rutile SnO2 (space group P42/mnm), +0.75% shear strain between [110] and [001] by DFT (r2SCAN) => energy relative to the unstrained cell 0.212 meV/atom, shear stress 0.750 GPa
WPtNi2Al4 (space group R3m), uniaxial strain ε = +1.5% along [11-20] by PET-OMAD-S (machine-learned potential) => energy relative to the unstrained cell 0.906 meV/atom, uniaxial stress, positive in tension 1.496 GPa
Ba2GaNbO6 (space group P4/mmm), uniaxial strain ε = -1.6% along [100] by DFT (PBEsol) => energy relative to the unstrained cell 2.790 meV/atom, uniaxial stress, positive in tension -4.393 GPa
Cu2HgSiO4 (space group Pmn21), -2.25% strain along [010], no Poisson relaxation by MACE-MPA-0 (machine-learned potential) => energy relative to the unstrained cell 1.606 meV/atom, uniaxial stress, positive in tension -1.885 GPa
Cu3CS4 (space group I-42m), uniaxial strain ε = +1% along [001] by hybrid DFT (HSE06) => energy relative to the unstrained cell 0.381 meV/atom, uniaxial stress, positive in tension 0.676 GPa
Zr2SnS6 (space group P-3m1), -1.2% biaxial strain in the (0001) plane by PET-MAD-S 1.6+D3(BJ) (machine-learned potential) => energy relative to the unstrained cell 3.328 meV/atom, mean in-plane stress, positive in tension -1.975 GPa
magnesium metagermanate (MgGeO3) (space group R3), under biaxial strain of -3.6% in the (0001) plane by DFT (r2SCAN) => energy relative to the unstrained cell 37.85 meV/atom, mean in-plane stress, positive in tension -18.13 GPa
germanium disulfide (GeS2) (space group P42/nmc), uniaxial strain ε = +1% along [001] by r2SCAN+D3(BJ) => energy relative to the unstrained cell 0.171 meV/atom, uniaxial stress, positive in tension 0.243 GPa
SnPtO4 (space group Cmmm), -0.75% biaxial strain in the (100) plane by DFT (PBEsol) => energy relative to the unstrained cell 2.296 meV/atom, mean in-plane stress, positive in tension -4.387 GPa
MnGa4 (space group Im-3m), under biaxial strain of +1% in the (110) plane by SevenNet-0 (machine-learned potential) (remark: not the ground state) => energy relative to the unstrained cell 1.362 meV/atom, mean in-plane stress, positive in tension 1.230 GPa
Sb4Te3 (space group R-3m), uniaxial strain ε = +1.2% along [0001] by r2SCAN+D3(BJ) => energy relative to the unstrained cell 0.345 meV/atom, uniaxial stress, positive in tension 0.298 GPa
CoNi2Cu3Al6 (space group Pm), under biaxial strain of +4.5% in the (001) plane by PET-OMat-S (machine-learned potential) => energy relative to the unstrained cell 27.74 meV/atom, mean in-plane stress, positive in tension 7.747 GPa
SrLaAgSe3 (space group C2/m), (010) plane strained biaxially by +1.5%, remaining dimensions unchanged by DFT (r2SCAN) => energy relative to the unstrained cell 3.883 meV/atom, mean in-plane stress, positive in tension 1.502 GPa
rocksalt scandium nitride (space group Fm-3m), under biaxial strain of +0.75% in the (110) plane by PET-OMAD-S (machine-learned potential) => energy relative to the unstrained cell 1.725 meV/atom, mean in-plane stress, positive in tension 3.353 GPa
rock-salt YN (space group Fm-3m), -1.6% biaxial strain in the (110) plane by MACE-MPA-0+D3(BJ) (machine-learned potential) => energy relative to the unstrained cell 8.968 meV/atom, mean in-plane stress, positive in tension -6.357 GPa
chalcostibite CuSbS2 (space group Pnma), -2.4% uniaxial strain along [010] by CHGNet 0.3.0+D3(BJ) (machine-learned potential) (remark: doubtful: it relaxed to a cell whose proportions differ from the given one's by over 8%) => energy relative to the unstrained cell 1.132 meV/atom, uniaxial stress, positive in tension -0.690 GPa